First-principles data

Ti<sub>2</sub>Ni<sub>2</sub>InBi in I-42d by DFT (PBEsol) => reciprocal of the direction-averaged inverse hole effective mass 0.906 m0, polycrystalline shear modulus in the Voigt-Reuss-Hill approximation 62.54 GPa, Hill-averaged Young's modulus 161.1 GPa, elastic modulus C<sub>11</sub> 221.5 GPa, elastic modulus C<sub>12</sub> 80.32 GPa, elastic modulus C<sub>13</sub> 79.66 GPa
Cs<sub>3</sub>TaSeTe<sub>3</sub> in R3m by mBJ => reciprocal of the direction-averaged inverse hole effective mass 1.493 m0